First-principles data

## gaseous Ga(O2CH)2, name: bis(formato)gallium
ωB97M-V without VV10//ωB97X-D3(BJ) results
dipole moment: 0.40 D

## gaseous CuMe2, name: dimethylcopper
ωB97M-V without VV10//ωB97X-D3(BJ) results
dipole moment: 1.15 D

## gaseous SI2
PBE0-D3(BJ) results
dipole moment: 0.46 D
HOMO energy: -6.75 eV
calculated HOMO-LUMO gap: 3.52 eV
zero-point energy: 4.9 kJ/mol
standard entropy at 298 K: 319 J/(mol K)
harmonic wavenumber of the strongest infrared band: 378 cm-1

## gaseous CrO2Br2, name: dibromodioxochromium
ωB97M-V without VV10//ωB97X-D3(BJ) results
dipole moment: 0.78 D

## Li–Al pair (neutral atoms, isolated), lowest-lying state found, taken as positive with the positive pole at Al
scalar-relativistic r2SCAN results
dipole moment (0.25 Å apart): -1.93 D
dipole moment (0.3 Å apart): -1.42 D
dipole moment (0.35 Å apart): -0.71 D
dipole moment (0.4 Å apart): -0.25 D
dipole moment (0.45 Å apart): -0.02 D
dipole moment (0.5 Å apart): 0.03 D

## gaseous ZnFBr, name: bromofluorozinc
ωB97M-V without VV10//ωB97X-D3(BJ) results
dipole moment: 0.95 D

## gaseous Al(thf)Br3, from the crystal with space group P21, an ordered model of a disordered crystal
rev-vdW-DF2 results
dipole moment: 7.71 D
lowest harmonic wavenumber: 28 cm-1
mean Al-Br bond length: 2.287 Å
mean Al-O bond length: 1.897 Å

## Mg–S pair (neutral atoms, isolated), lowest-lying state found, taken as positive with the positive pole at S
scalar-relativistic r2SCAN results
dipole moment (0.4 Å apart): -0.48 D
dipole moment (0.45 Å apart): -0.71 D
dipole moment (0.5 Å apart): -0.95 D
dipole moment (0.6 Å apart): -1.09 D
dipole moment (0.7 Å apart): -1.28 D
dipole moment (0.8 Å apart): -1.29 D

## C–Cs pair (neutral atoms, isolated), lowest-lying state found, taken as positive with the positive pole at Cs
scalar-relativistic r2SCAN results
dipole moment (0.45 Å apart): 2.81 D
dipole moment (0.5 Å apart): 3.17 D
dipole moment (0.6 Å apart): 0.36 D
dipole moment (0.7 Å apart): -2.02 D
dipole moment (0.8 Å apart): -1.06 D
dipole moment (0.9 Å apart): -0.68 D

## gaseous ZrI(NMe2)3
PBE0-D3(BJ) results
dipole moment: 4.05 D
HOMO energy: -6.48 eV
calculated HOMO-LUMO gap: 6.06 eV
zero-point energy: 643.2 kJ/mol
standard entropy at 298 K: 569 J/(mol K)
harmonic wavenumber of the strongest infrared band: 2982 cm-1

## gaseous Ti(NHSi(NH2)3)(N(CH3)2)3
ωB97X-D3(BJ) results
dipole moment: 2.09 D

## Co–Br pair (neutral atoms, isolated), lowest-lying state found, taken as positive with the positive pole at Br
scalar-relativistic r2SCAN results
dipole moment (0.25 Å apart): 0.49 D
dipole moment (0.3 Å apart): 0.58 D
dipole moment (0.35 Å apart): 1.43 D
dipole moment (0.4 Å apart): 1.79 D
dipole moment (0.45 Å apart): 3.99 D
dipole moment (0.5 Å apart): 5.41 D

## Li–Cl pair (neutral atoms, isolated), lowest-lying state found, taken as positive with the positive pole at Cl
scalar-relativistic r2SCAN results
dipole moment (0.05 Å apart): 1.28 D
dipole moment (0.07 Å apart): 2.01 D
dipole moment (0.1 Å apart): 2.75 D
dipole moment (0.125 Å apart): 2.96 D
dipole moment (0.15 Å apart): 3.07 D
dipole moment (0.2 Å apart): -1.35 D

## gaseous Al(OSi(OH)(OSiH3)2)(CH3CH(CH3)O)(CH3)
ωB97X-D3(BJ) results
dipole moment: 2.81 D

## gaseous P(NH2)3, name: triaminophosphine
ωB97M-V without VV10//ωB97X-D3(BJ) results
dipole moment: 1.30 D

## Cl–Ti pair (neutral atoms, isolated), lowest-lying state found, taken as positive with the positive pole at Ti
scalar-relativistic r2SCAN results
dipole moment (0.5 Å apart): 3.40 D
dipole moment (0.6 Å apart): 0.83 D
dipole moment (0.7 Å apart): 0.81 D
dipole moment (0.8 Å apart): 1.57 D
dipole moment (0.9 Å apart): 1.71 D
dipole moment (1 Å apart): 1.51 D

## Ni–Sr pair (neutral atoms, isolated), lowest-lying state found, taken as positive with the positive pole at Sr
scalar-relativistic r2SCAN results
dipole moment (1.2 Å apart): 4.40 D
dipole moment (1.3 Å apart): 4.46 D
dipole moment (1.4 Å apart): 4.43 D
dipole moment (1.5 Å apart): 4.39 D
dipole moment (1.6 Å apart): 4.37 D
dipole moment (1.8 Å apart): 4.45 D

## gaseous Rh2(C14H18)(CO)4 (C14H18 has SMILES CC1=C(C)C2=C(C)C(C)=C(C)C2=C1C), from the crystal with space group P21/c, 4 formula units per primitive cell
rev-vdW-DF2 results
dipole moment: 7.27 D
mean Rh-C bond length: 2.200 Å
mean bridged Rh-Rh distance: 2.943 Å

## gaseous Pd(MeCp)(allyl)
PBE0-D3(BJ) results
dipole moment: 0.93 D
HOMO energy: -5.39 eV
calculated HOMO-LUMO gap: 4.35 eV
zero-point energy: 477.4 kJ/mol
standard entropy at 298 K: 428 J/(mol K)
harmonic wavenumber of the strongest infrared band: 792 cm-1

## Sc–Y pair (neutral atoms, isolated), lowest-lying state found, taken as positive with the positive pole at Y
scalar-relativistic r2SCAN results
dipole moment (0.6 Å apart): 1.99 D
dipole moment (0.7 Å apart): 2.37 D
dipole moment (0.8 Å apart): 1.74 D
dipole moment (0.9 Å apart): 0.92 D
dipole moment (1 Å apart): 0.21 D
dipole moment (1.1 Å apart): 0.11 D

## gaseous Si(OH)(OSiH3)2(N(CH3)2)
ωB97X-D3(BJ) results
dipole moment: 1.75 D

## Mg–Ar pair (neutral atoms, isolated), lowest-lying state found, taken as positive with the positive pole at Ar
scalar-relativistic r2SCAN results
dipole moment (2.6 Å apart): 2.40 D
dipole moment (2.8 Å apart): 1.81 D
dipole moment (3 Å apart): 1.31 D
dipole moment (3.25 Å apart): 0.84 D
dipole moment (3.5 Å apart): 0.52 D
dipole moment (3.75 Å apart): 0.31 D

## N–Ni pair (neutral atoms, isolated), lowest-lying state found, taken as positive with the positive pole at Ni
scalar-relativistic r2SCAN results
dipole moment (0.125 Å apart): -0.87 D
dipole moment (0.15 Å apart): -0.23 D
dipole moment (0.2 Å apart): 0.33 D
dipole moment (0.25 Å apart): 0.15 D
dipole moment (0.3 Å apart): -0.28 D
dipole moment (0.35 Å apart): -0.81 D

## Sb–Lu pair (neutral atoms, isolated), lowest-lying state found, taken as positive with the positive pole at Lu
scalar-relativistic r2SCAN results
dipole moment (1.5 Å apart): 1.05 D
dipole moment (1.6 Å apart): 1.05 D
dipole moment (1.8 Å apart): 1.92 D
dipole moment (2 Å apart): 3.52 D
dipole moment (2.2 Å apart): 4.86 D
dipole moment (2.4 Å apart): 5.79 D